Simulation summary

Task: estimate the r2SCAN meta-GGA result for Ta2W3Ti2 (R-3m).
Answer: electronic density of states near the Fermi level (within about 0.2 eV) 1.122 states/eV per atom

Q: What does DFT-LDA give for Al (Im-3m) (at 5 GPa)?
A: The electronic density of states near the Fermi level (within about 0.2 eV) is 0.400 states/eV per atom and the average electron speed at the Fermi level is 16.09 10⁵ m/s.

Q: What does DFT (PBEsol) give for orthorhombic LaY4 (Cmmm)?
A: The electronic density of states near the Fermi level (within about 0.2 eV) is 1.592 states/eV per atom, the modulus of rigidity (Hill average) is 24.17 GPa, the Hill-averaged Young's modulus is 59.83 GPa, the structural energy difference relative to the R-3m form is 16.77 meV/atom, the isotropic Poisson ratio (VRH) is 0.238 and the longitudinal wave velocity of the polycrystalline aggregate is 3.684 km s⁻¹.

Q: What does DFT-LDA give for monoclinic SnZrS2Se2 (C2/m)?
A: The electronic density of states near the Fermi level (within about 0.2 eV) is 0.222 states/eV per atom.

Task: estimate the DFT (PBEsol) result for Cu2CoSn (F-43m) (on the lattice of Au2CoSn).
Answer: electronic density of states near the Fermi level (within about 0.2 eV) 0.888 states/eV per atom, average electron speed at the Fermi level 3.341 10⁵ m/s, spin polarisation near the Fermi level -55.02 % and largest atomic spin magnetic moment 1.274 μ_B

Task: estimate the r2SCAN meta-GGA result for tetragonal Cr8Ir (I4/mmm) (+3% uniaxial strain along [001], other dimensions held).
Answer: electronic density of states near the Fermi level (within about 0.2 eV) 0.958 states/eV per atom and uniaxial stress (+ tensile, − compressive) 14.13 GPa

Task: estimate the DFT-LDA result for Ti4CrMoCo2 (P4/mmm).
Answer: electronic density of states near the Fermi level (within about 0.2 eV) 1.056 states/eV per atom and largest atomic spin magnetic moment 0.000 μ_B

Task: estimate the rev-vdW-DF2 result for Hf3B2N (P-3m1) (+2.4% uniaxial strain along [0001]).
Answer: electronic density of states near the Fermi level (within about 0.2 eV) 0.349 states/eV per atom